Computed values

Formula & Symmetry & Method & Remark & Result \\
\hline
fcc Au(111)/tetragonal Ba2PbO4(112) interface, lattice match 3 & - & r2SCAN+rVV10 & - & shortest film–substrate distance 2.10 Å; interface dipole 1.11 eV \\
orthorhombic MgSiN2(100) covered by orthorhombic ZnGeN2(100) & - & r2SCAN+rVV10 with HSE06 band edges & - & valence band offset of ZnGeN2 with respect to MgSiN2 0.505 eV; conduction band offset of ZnGeN2 with respect to MgSiN2 -1.82 eV \\
Sc3Si5–SiGe(100) interface & - & r2SCAN with HSE06 band edges & - & Schottky barrier height for electrons 0.308 eV; Schottky barrier height for holes 0.726 eV \\
Ti3Fe on amorphous HfO2 & - & DFT-r2SCAN & a learned potential made the glass & work function Φ of the detached electrode 3.55 eV; work of adhesion Wad for rigid separation 3.80 J m⁻² \\
tetragonal ZrO2(100) covered by cubic NaCl(100), lattice match 2 & - & r2SCAN+rVV10 with HSE06 band edges & - & valence band offset of NaCl with respect to ZrO2 -0.635 eV; conduction band offset of NaCl with respect to ZrO2 0.358 eV \\
cubic LaH2(110)/orthorhombic Sb2Se3(100) & - & r2SCAN+rVV10 with HSE06 band edges & this method failed a lab check: a barrier's change between two metals on one substrate & Schottky barrier height for electrons 0.989 eV; Schottky barrier height for holes 0.352 eV \\
1L-PtO2/1L-HfS3 & - & r2SCAN+rVV10 & - & areal binding energy 16.6 meV Å⁻²; d_interlayer 3.00 Å; interface dipole 0.165 eV \\
Na(110)/olivine-structured BeAl2O4(100) stack & - & r2SCAN+rVV10 & - & vertical distance across the interface 1.43 Å \\
β-Al0.5Ga1.5O3/β-AlGaO3 on β-Al1.25Ga0.75O3(−201) & - & a dielectric-dependent hybrid + SOC & this method failed a lab check: barrier for holes & valence band offset of β-Al0.5Ga1.5O3 with respect to β-AlGaO3 0.161 eV \\
cubic RuSi(100) covered by InSe(0001) (P63/mmc) & - & r2SCAN+rVV10 with HSE06 band edges & - & valence band offset of InSe with respect to RuSi -0.808 eV; conduction band offset of InSe with respect to RuSi -0.382 eV \\
GaAuK & P213 & DFT-r2SCAN & - & bulk modulus B 36 GPa \\
orthorhombic As2O5(100) covered by cubic CdS(100) & - & r2SCAN+rVV10 with HSE06 band edges & - & valence band offset of CdS with respect to As2O5 1.54 eV; conduction band offset of CdS with respect to As2O5 -0.135 eV \\
I41/amd Sn(100) on R3m BaTiO3(11-20) & - & r2SCAN+rVV10 & - & shortest film–substrate distance 2.14 Å; interface dipole 0.618 eV \\
fcc Pd(111)/rhombohedral ScCl3(0001) interface & - & r2SCAN+rVV10 & - & shortest film–substrate distance 2.64 Å; interface dipole 0.581 eV \\
monolayer HfSe2 on VN(100) & - & r2SCAN+rVV10 & - & work of adhesion W_adh for rigid separation 0.569 J m⁻²; out-of-plane spacing between the 2D layer and the electrode 3.03 Å; contact work function 3.80 eV; vacuum-level shift ΔE_vac upon sheet adsorption 1.12 eV \\
cubic AuZn(100)/cubic SrO(100) & - & r2SCAN+rVV10 with HSE06 band edges & this method failed a lab check: a barrier's change between two metals on one substrate & Schottky barrier height for electrons 0.917 eV; Schottky barrier height for holes 3.86 eV \\
tetragonal YSi2(001)/WC-type MoP(0001) interface, lattice match 3 & - & r2SCAN+rVV10 & - & ideal work of separation 4.32 J m⁻²; shortest film–substrate distance 2.38 Å; ΔΦ (YSi2 relative to MoP) 0.334 eV \\
β′-NbRu(101)/anti-Ruddlesden–Popper Ca4Bi2O(001) interface & - & r2SCAN+rVV10 & - & shortest film–substrate distance 2.88 Å; interface dipole 1.04 eV \\
I41/amd Sn(110) on Pmn21 Cu2CdSiSe4(010) & - & r2SCAN+rVV10 with HSE06 band edges & this method failed a lab check: a barrier's change between two metals on one substrate & Schottky barrier height for electrons 0.414 eV; Schottky barrier height for holes 1.16 eV \\
Ca3AsI3 & I4132 & r2SCAN+rVV10 & - & interfacial adhesion work W_adh with Ag(001) at the r²SCAN+rVV10 level 0.69 J m⁻²; r2SCAN+rVV10 interfacial energy with Ag(001) 0.98 J m⁻²; Wad/W_coh with Ag(001) (r²SCAN+rVV10) 0.27 \\
SnTi3Y4O14 & R-3m & DFT-r2SCAN & - & calculated band gap 3.51 eV \\
Ru(0001)/Ga2O3(0001) (corundum type) stack & - & r2SCAN+rVV10 & this method failed a lab check: a work of adhesion's change between two substrates & ideal work of separation 1.65 J m⁻²; effective work of adhesion min(W_sep, 2γ_metal) 1.65 J m⁻²; equilibrium contact angle 119 ° \\
rhombohedral BaTiO3(11-20) covered by tetragonal Na2HgO2(001) & - & r2SCAN+rVV10 with HSE06 band edges & - & valence band offset of Na2HgO2 with respect to BaTiO3 1.21 eV; conduction band offset of Na2HgO2 with respect to BaTiO3 0.338 eV \\
cubic BaSnO3(100) covered by trigonal BaMg2Bi2(0001) & - & r2SCAN+rVV10 with HSE06 band edges & - & valence band offset of BaMg2Bi2 with respect to BaSnO3 3.34 eV; conduction band offset of BaMg2Bi2 with respect to BaSnO3 1.33 eV \\